compound  space group  case  method  remark  result
monoclinic ZrO2  P21/c  C on O's site next to Ga on Zr's site, charge +2, spin 1/2, on the O site with 3 Zr at a mean 2.09 Å, about C1 symmetry, nucleus: O with 1 C at 1.34 Å and 2 Zr at 2.18 to 2.22 Å, 1.34 Å from the atom with the most spin  r2SCAN on HSE06 geometries  -  ¹⁷O nuclear quadrupole coupling e²Qq/h -6.85 MHz; integrated spin magnetization in the atom's Voronoi volume 0.082 electrons
α-quartz germanium(IV) oxide  P3121, no. 152  Al-P pair (Al(Ge)–P(Ge)), charge +1, spin 1/2, about C1 symmetry, nucleus: O with 1 Ge at 1.83 Å and 1 Al at 1.85 Å, with the most spin  r2SCAN on HSE06 geometries  HSE06, which gave the structure, may spread the hole too far  ¹⁷O nuclear quadrupole coupling e²Qq/h -9.36 MHz; integrated spin magnetization in the atom's Voronoi volume 0.670 electrons
HfO2  Pca21  La on Hf's site next to a vacancy of O, charge 0, spin 1/2, on the O site with 3 Hf at a mean 2.10 Å, about C1 symmetry, nucleus: O with 3 Hf at 2.03 to 2.24 Å, 4.01 Å from the atom with the most spin  r2SCAN on HSE06 geometries  the electron may be partly the host's own  ¹⁷O nuclear quadrupole coupling e²Qq/h 1.69 MHz; integrated spin magnetization in the atom's Voronoi volume 0.034 electrons
hafnium zirconate  Pc, no. 7  Mn-on-Hf substitution (Mn(Hf)), polar orthorhombic phase, Hf and Zr in alternate (001) planes, charge -2, spin 5/2, about C1 symmetry, nucleus: O with 2 Zr at 1.97 to 2.07 Å and 1 Mn at 2.21 Å, 2.21 Å from the atom with the most spin, mean of 2 alike  PBEsol on HSE06 geometries  the sign means little, as η is near 1  ¹⁷O nuclear quadrupole coupling e²Qq/h 1.04 MHz
alpha-Al2O3  R-3c  C on O's site next to Si on Al's site, charge +1, spin 1, about C1 symmetry, nucleus: O with 4 Al at 1.85 to 2.03 Å, 2.58 Å from the atom with the most spin  r2SCAN on HSE06 geometries  -  ¹⁷O nuclear quadrupole coupling e²Qq/h 2.49 MHz; integrated spin magnetization in the atom's Voronoi volume 0.072 electrons